Computed values

1. Mn₂Fe₅Al (I4/mmm): r2SCAN meta-GGA reflectance at 450 nm 55 %, reflectance at 550 nm 64 %, reflectance at 633 nm 65 %, reflectance at 650 nm 65 %